Y2Au5Al3 (Cmc21) / r2SCAN meta-GGA / n(Y 4d) per atom summed over filled states 2.2 / mean energy of the filled yttrium 4d states measured from the Fermi level -2.78 eV / n(Au 5d) per atom summed over filled states 9.6 / mean energy of the filled gold 5d states measured from the Fermi level -5.23 eV / n(Al 3p) per atom summed over filled states 2.5 / mean energy of the filled aluminum 3p states measured from the Fermi level -3.40 eV
HfVCo (Amm2) / r2SCAN meta-GGA / n(Hf 5d) per atom summed over filled states 3.2 / mean energy of the filled hafnium 5d states measured from the Fermi level -2.08 eV / n(V 3d) per atom summed over filled states 4.0 / mean energy of the filled vanadium 3d states measured from the Fermi level -1.59 eV / n(Co 3d) per atom summed over filled states 7.8 / mean energy of the filled cobalt 3d states measured from the Fermi level -2.12 eV
Nb2F5 (Im-3m) / r2SCAN meta-GGA / n(Nb 4d) per atom summed over filled states 3.2 / mean energy of the filled niobium 4d states measured from the valence band edge -3.75 eV / n(F 2p) per atom summed over filled states 5.5 / mean energy of the filled fluorine 2p states measured from the valence band edge -6.98 eV
anti-CdCl2-type Y₂C / r2SCAN+rVV10 / n(Y 4d) per atom summed over filled states 1.8 / n(C 2p) per atom summed over filled states 3.4 / mean energy of the filled carbon 2p states measured from the Fermi level -1.99 eV
PtZr₆Br₁₅ (Im3̄m) / r2SCAN+rVV10 / n(Pt 5d) per atom summed over filled states 8.6 / mean energy of the filled platinum 5d states measured from the Fermi level -5.56 eV / n(Zr 4d) per atom summed over filled states 2.6 / mean energy of the filled zirconium 4d states measured from the Fermi level -4.33 eV / n(Br 4p) per atom summed over filled states 5.3 / mean energy of the filled bromine 4p states measured from the Fermi level -4.99 eV
La3TaO7 (P-1) / r2SCAN meta-GGA / n(O 2p) per atom summed over filled states 4.8 / mean energy of the filled oxygen 2p states measured from the valence band edge -1.59 eV
TlSrO2Cl (P21/m) / r2SCAN meta-GGA / n(Tl 6s) per atom summed over filled states 0.9 / mean energy of the filled thallium 6s states measured from the valence band edge -4.75 eV / n(Tl 6p) per atom summed over filled states 0.7 / mean energy of the filled thallium 6p states measured from the valence band edge -2.27 eV / n(Cl 3p) per atom summed over filled states 5.7 / mean energy of the filled chlorine 3p states measured from the valence band edge -1.90 eV
3R-ZrCl₂ (R3m) / r2SCAN+rVV10 / n(Zr 4d) per atom summed over filled states 2.8 / mean energy of the filled zirconium 4d states measured from the valence band edge -2.76 eV / n(Cl 3p) per atom summed over filled states 5.3 / mean energy of the filled chlorine 3p states measured from the valence band edge -5.83 eV
HoHg₂ (P6/mmm) / r2SCAN meta-GGA / n(Ho 5d) per atom summed over filled states 2.5 / mean energy of the filled holmium 5d states measured from the Fermi level -2.36 eV / n(Hg 5d) per atom summed over filled states 9.9 / mean energy of the filled mercury 5d states measured from the Fermi level -7.93 eV
Li₂HgGeF₈ (C2/m) / r2SCAN meta-GGA / n(F 2p) per atom summed over filled states 5.7 / mean energy of the filled fluorine 2p states measured from the valence band edge -2.81 eV
BaNiCuSb₂ (I4̄m2) / r2SCAN meta-GGA / n(Ba 5p) per atom summed over filled states 6.0 / mean energy of the filled barium 5p states measured from the Fermi level -13.68 eV / n(Ni 3d) per atom summed over filled states 9.0 / mean energy of the filled nickel 3d states measured from the Fermi level -1.58 eV / n(Cu 3d) per atom summed over filled states 9.8 / mean energy of the filled copper 3d states measured from the Fermi level -3.34 eV
La₂Fe₂C₂N (C2/m) / r2SCAN meta-GGA / n(C 2p) per atom summed over filled states 3.3 / mean energy of the filled carbon 2p states measured from the Fermi level -3.24 eV / n(N 2p) per atom summed over filled states 4.0 / mean energy of the filled nitrogen 2p states measured from the Fermi level -4.40 eV
C3HI2NS (P21/c) / r2SCAN+rVV10 / n(S 3p) per atom summed over filled states 3.7 / mean energy of the filled sulfur 3p states measured from the valence band edge -3.94 eV / n(I 5p) per atom summed over filled states 4.8 / mean energy of the filled iodine 5p states measured from the valence band edge -2.06 eV
Ca₂Pt₅Cu₂In (P4/mbm) / r2SCAN meta-GGA / n(In 5p) per atom summed over filled states 2.3 / mean energy of the filled indium 5p states measured from the Fermi level -3.53 eV
Ag₂CuMnO₄ (P2/m) / r2SCAN+U / n(O 2p) per atom summed over filled states 5.0 / mean energy of the filled oxygen 2p states measured from the valence band edge -4.45 eV
AsSe6IF6 (P2/c) / r2SCAN+rVV10 / n(As 4s) per atom summed over filled states 0.6 / mean energy of the filled arsenic 4s states measured from the valence band edge -11.07 eV / n(As 4p) per atom summed over filled states 0.9 / mean energy of the filled arsenic 4p states measured from the valence band edge -7.31 eV / n(Se 4p) per atom summed over filled states 3.8 / mean energy of the filled selenium 4p states measured from the valence band edge -2.69 eV
BaZnGa₂Ge (Imm2) / r2SCAN meta-GGA / n(Ba 5p) per atom summed over filled states 5.9 / mean energy of the filled barium 5p states measured from the Fermi level -13.76 eV / n(Zn 3d) per atom summed over filled states 10 / mean energy of the filled zinc 3d states measured from the Fermi level -7.53 eV / n(Ga 4s) per atom summed over filled states 1.2 / mean energy of the filled gallium 4s states measured from the Fermi level -6.61 eV
Rb4PbPa3O12 (Im-3m) / r2SCAN meta-GGA / n(Pa 6d) per atom summed over filled states 1.7 / mean energy of the filled protactinium 6d states measured from the Fermi level -2.58 eV / n(Pa 5f) per atom summed over filled states 1.5 / mean energy of the filled protactinium 5f states measured from the Fermi level -1.51 eV / n(O 2p) per atom summed over filled states 4.7 / mean energy of the filled oxygen 2p states measured from the Fermi level -1.55 eV
MgCoGaO4 (P4122) / r2SCAN+U / n(O 2p) per atom summed over filled states 5.1 / mean energy of the filled oxygen 2p states measured from the valence band edge -2.90 eV
Sr2Pd4As3P (P-4m2) / r2SCAN meta-GGA / n(P 3p) per atom summed over filled states 3.8 / mean energy of the filled phosphorus 3p states measured from the Fermi level -3.61 eV
In₂Ga₄Bi (P2/m) / r2SCAN meta-GGA / n(In 5s) per atom summed over filled states 1.2 / mean energy of the filled indium 5s states measured from the Fermi level -4.66 eV / n(In 5p) per atom summed over filled states 1.7 / mean energy of the filled indium 5p states measured from the Fermi level -3.64 eV / n(Ga 4s) per atom summed over filled states 1.3 / mean energy of the filled gallium 4s states measured from the Fermi level -5.32 eV
CsBePaSe₄ (P2₁/m) / r2SCAN+rVV10 / n(Cs 5p) per atom summed over filled states 6.0 / mean energy of the filled cesium 5p states measured from the valence band edge -8.35 eV / n(Pa 6d) per atom summed over filled states 2.7 / n(Pa 5f) per atom summed over filled states 1.6 / mean energy of the filled protactinium 5f states measured from the valence band edge -1.59 eV / n(Se 4p) per atom summed over filled states 4.4
Y6RhIn2 (P-62m) / r2SCAN meta-GGA / n(In 5p) per atom summed over filled states 2.6 / mean energy of the filled indium 5p states measured from the Fermi level -1.53 eV
KHgZnF₆ (P3̄1c) / r2SCAN meta-GGA / n(K 3p) per atom summed over filled states 6.0 / mean energy of the filled potassium 3p states measured from the Fermi level -10.07 eV / n(Hg 5d) per atom summed over filled states 9.7 / mean energy of the filled mercury 5d states measured from the Fermi level -4.74 eV / n(Zn 3d) per atom summed over filled states 9.9 / mean energy of the filled zinc 3d states measured from the Fermi level -3.54 eV